Simulation summary

MgMn₅O₈ (I4̄m2) by r²SCAN+U → energy of a vacancy of O in a face 3.97 eV